Within DFT (r2SCAN), PtCd₂ (Fm3̄m) (remark: doubtful) is found to have a DOS near EF (about ±0.4 eV) of 0.333 states/eV per atom.
Within DFT (PBEsol), KTaAs₂ (I4̄2d) is found to have an atomic volume of 33.3 Å3/atom.
beta-TiBr₃ (pressurized to 3 GPa) was studied in DFT (LDA), where its magnetic moment equals 0.00 μB/atom.
Sc6CoPtCu4 (C2/m) was studied in hybrid DFT (HSE06), where its atomic volume equals 17.0 Å3/atom.
Within DFT (r2SCAN), Cs₄Cu₃Ag (Pmm2) is found to have a lowest optical phonon frequency at Γ (imaginary shown as negative) of 14.49 cm⁻¹.
Within DFT (LDA), Sn2S3 (C2/m) (remark: without LO-TO splitting) is found to have a top zone-centre optical mode of 292 cm⁻¹.
ZnSbP (P3m1) was studied in r2SCAN+rVV10, where its formation energy equals 0.11 eV/atom.
Within PET-MAD-S 1.6 (machine-learned potential), NaPd₂ (Fd3̄m) (remark: without LO-TO splitting) is found to have a top zone-centre optical mode of 289 cm⁻¹.
Rb2SeCl4IBr (I4mm) (+0.75% shear strain between [100] and [001]) was studied in DFT (r2SCAN), where its calculated Eg (direct) equals 2.284 eV.
SnAs (C2/m) was studied in PET-OMat-S (machine-learned potential) (remark: doubtful: it includes the strain energy of another functional's geometry), where its formation energy equals -0.04 eV/atom.
Within DFT (PBEsol), MgCuP (F-43m) is found to have an atomic volume of 16.0 Å3/atom.
LaAlSn (P6̄m2) was studied in SCAN, where its atomic volume equals 26.5 Å3/atom.